Computed values

Crystal, Symmetry, Case, Functional, Remark, Result, measured
Zn2CdTe3, C2221, biaxially strained by +2.25% in the (100) plane, r²SCAN, -, unit-cell edge length a 6.111 Å; lattice parameter b 19.14 Å; length of lattice vector c 6.394 Å; mass density 5.558 g/cm³; mean nearest-neighbour distance 2.699 Å; shortest Zn–neighbor distance in the first coordination shell 2.669 Å, -
TaV, P-3m1, -, rSCAN, -, E_form 0.37 eV per atom, -
Sn6Ni2Co, I4/mmm, -, PBEsol, -, calculated bandgap 0.00 eV, -
In5N2P3, Imm2, -, MACE-MPA-0 (machine-learned potential), -, E_form -0.02 eV per atom, -
InGaZnO4 (IGZO), R3m, biaxially strained by -0.8% in the (0001) plane, PBE, -, total energy per atom referenced to zero strain 1.247 meV/atom; avg. in-plane stress (+ = tension) -2.093 GPa, -
Rb2S3 (rubidium trisulfide), Cmc21, biaxially strained by +1% in the (100) plane, LDA, -, calculated bandgap 1.15 eV, -
alpha-lithium aluminate, -, biaxially strained by +1% in the (0001) plane, WC, without LO-TO splitting, top zone-centre optical mode 711 1/cm, -
Ga2AlNBi2, I-4m2, -, PBE, -, mean atomic volume 24.6 A^3/atom, -
MoSeTe, P-3m1, -1.2% biaxial strain in the (0001) plane, LDA, -, calculated bandgap 0.46 eV, -
Zr4MoN5, C2/m, using the HfZr4N5 cell parameters, r²SCAN, -, calculated bandgap 0.00 eV, -
AuTe2I, Pmma, -2.4% axial strain in the [010] direction, PBEsol, doubtful, density of electronic states g(E) within roughly 0.2 eV on either side of the Fermi level 0.100 states/eV per atom, -
Nb2TaZrN4, P3m1, -, r²SCAN, -, unit-cell edge length a 3.009 Å; length of lattice vector c 11.18 Å; mass density 9.742 g/cm³; mean nearest-neighbour distance 2.210 Å; shortest N–neighbor distance in the first coordination shell 2.183 Å; longest N bond length in the first coordination shell 2.282 Å, -
stishovite (silica), -, -, PBEsol, -, K_0 294 GPa, "bulk modulus = 316 GPa (stishovite, adiabatic)"
Sr2TiBiSe6, P4/mmm, -, SevenNet-l3i5 (machine-learned potential), -, E_form -0.94 eV per atom, -
Sn3GeO4, Cm, -, rev-vdW-DF2, -, effective mass of electrons 0.33 m0, -
In3PSb2, Cmcm, -, LDA, doubtful: it includes the strain energy of another functional's geometry, energy relative to the ordered I4/mmm structure -25.91 meV/atom, -